First-principles data

Within LDA (VWN), Hf1 In1 Pt9 Ti1 [I4/mmm] (at 2 GPa) is found to have a DOS within ~0.4 eV of EF of 0.412 states/eV per atom.
Within MS1, Cu1 In1 O1 [P2_1/m] (at 3 GPa) is found to have a DOS within ~0.4 eV of EF of 0.161 states/eV per atom.
Within GGA-PBEsol, Cr3 Se4 [R-3] (remark: doubtful: the average over energy may be far from the value at the Fermi level itself, and can even change the other way) is found to have a DOS within ~0.4 eV of EF of 0.773 states/eV per atom.
Within GGA-PBEsol, VW3O8 [Immm] (-2.4% uniaxial strain along [001]) is found to have a DOS within ~0.4 eV of EF of 0.403 states/eV per atom, a spin polarisation of the electronic states near the Fermi level of 3.41 %, a largest atomic spin magnetic moment of 0.917 μB, an elastic strain energy of 11.52 meV atom⁻¹ and a uniaxial stress (+ tensile, − compressive) of -13.82 GPa.